Simulation summary

* m-HfO2(-111) bearing 2.3 nm⁻² terminal and 2.3 nm⁻² bridging OH, then with F substituted for OH at 3.1 nm⁻², recoil ejection of F from the surface, PKA: F with 2 F–Hf bonds to the surface, depth from topmost atom: 1.11 Å, E_PKA = 8.337 eV, direction: outward normal, cell: 1.31 nm², temperature: 0 K, one trajectory: r2SCAN molecular dynamics (remark: the fragment may still share charge with the slab where its flight was stopped) normal translational energy E_n of F at time 59.38 fs 1.77 eV
* the aqueous cleavage of the Ta-O bond of TaO(OH)2-OTaO(OH)2 (a cluster model of Ta2O5) by F⁻, 3 further explicit waters, etchant at 1 mol/L, a path on which the metal first binds the new group: LC-ωPBE-D3(BJ)/SMD//B3LYP-D4 (remark: this method missed its lab check; includes the metal's uptake of water; the metal may hold too few waters; forms with a further bridge, which can be much lower, were left out) relative Gibbs energy of the pre-reactive complex (25 °C, separated reactants as zero) -62.1 kJ/mol, relative Gibbs energy of TS1 (Ta-F formation, 25 °C, separated reactants taken as zero) -52.7 kJ/mol, Gibbs energy with respect to the infinitely separated reactants of the intermediate with the bond intact and a new group other than water coordinated to the metal at 25 °C -111.6 kJ/mol, Gibbs free energy of TS2 (Ta–O bond cleavage) relative to the separated reactants at 25 °C -47.2 kJ/mol